DFT results

- Sr4SiGeO8 (space group F222, orthorhombic): r²SCAN (remark: doubtful) hole conductivity effective mass (directional harmonic mean) 2.357 mₑ